First-principles data

According to r2SCAN with HSE06 band edges, a NbAl₃ contact on ZnTe(110) (remark: this method failed its lab check) has an electron barrier of 1.07 eV and a hole barrier of 0.88 eV.

According to r2SCAN+rVV10 with HSE06 band edges, Pt₆Si₅(001) [P2₁/m] on top of LuVO₄(100) [I4₁/amd] (remark: this method failed a lab check: a barrier's change between two metals on one substrate) has an electron barrier of 0.40 eV and a hole barrier of 4.02 eV.

According to r2SCAN+rVV10 with HSE06 band edges, Bi₃Se₄(0001) [R3̄m] on top of La₂SiO₅(100) [P2₁/c] (remark: this method failed a lab check: a barrier's change between two metals on one substrate) has an electron barrier of 4.31 eV and a hole barrier of 1.93 eV.

At the r2SCAN+rVV10 with HSE06 band edges level, Ni(111)/Sc₂Si₂O₇(110) shows an electron barrier of 2.11 eV.

At the r2SCAN with HSE06 band edges level, a TiPt₈ contact on CdTe(001) (remark: this method failed its lab check) shows an electron barrier of 0.58 eV and a hole barrier of 0.66 eV.

At the r2SCAN+rVV10 with HSE06 band edges level, CuZn(110) on LiYF4(112) (scheelite structure) shows an electron barrier of 4.04 eV.

At the r2SCAN with hybrid band edges level, the Hf₀.₈Zr₀.₂O₁.₄₅N₀.₃₆/Si interface (remark: a learned potential made the glass; this method failed its lab check) shows an electron barrier of 0.826 eV and a hole barrier of 2.692 eV.

At the r2SCAN with HSE06 band edges level, an In contact on Ge(110) shows an electron barrier of 0.70 eV and a hole barrier of -0.05 eV. As measured, In on Ge has a Schottky barrier for electrons of 0.64 eV (300 K, n-type).

According to r2SCAN+rVV10 with HSE06 band edges, Hf₅Te₄(110) [I4/m] on top of KLaO₂(101̄4) [R3̄m] (remark: this method failed a lab check: a barrier's change between two metals on one substrate) has an electron barrier of 0.43 eV and a hole barrier of 4.70 eV.

At the r2SCAN with hybrid band edges level, the Zr₀.₆Si₀.₄O₁.₂₂N₀.₅₂/GaN interface (remark: a learned potential made the glass; this method failed a lab check: barrier for electrons) shows an electron barrier of 1.458 eV.

According to r2SCAN with HSE06 band edges, an Au contact on GaN(101̄0) (remark: this method failed its lab check) has an electron barrier of 1.39 eV and a hole barrier of 1.76 eV. In the lab, Au on GaN shows a Schottky barrier for electrons of 1.05 eV (28 nm Au film, C-V) and a Schottky barrier for holes of 1.9 eV (p-type, chemically cleaned, air-exposed, SXPS).

At the r2SCAN with HSE06 band edges level, a NbIr contact on InGaP₂(110) (remark: this method failed its lab check) shows an electron barrier of 0.46 eV and a hole barrier of 1.27 eV.

At the r2SCAN+rVV10 with HSE06 band edges level, DyH₂(111) [Fm3̄m] on top of GeTe(111) [Fm3̄m] (remark: this method failed a lab check: a barrier's change between two metals on one substrate; 4f levels left out) shows an electron barrier of -0.02 eV and a hole barrier of 0.30 eV.

According to r2SCAN+rVV10 with HSE06 band edges, MgPd(111) [Pm3̄m] on top of InSiTe₃(0001) [P3̄1m] (remark: this method failed a lab check: a barrier's change between two metals on one substrate) has an electron barrier of 0.11 eV and a hole barrier of 0.76 eV.

According to r2SCAN+rVV10 with HSE06 band edges, Ti(101̄1) [P6₃/mmc] on top of CdS(110) [F4̄3m] (remark: this method failed a lab check: a barrier's change between two metals on one substrate) has an electron barrier of 0.13 eV and a hole barrier of 1.98 eV. Experimentally, Ti on CdS has a Schottky barrier for electrons of 0.84 eV (300 K, n-type; average where reported values spread).

At the r2SCAN with HSE06 band edges level, an YIr contact on GaN(0001̄) (remark: this method failed its lab check) shows an electron barrier of 1.07 eV and a hole barrier of 2.08 eV.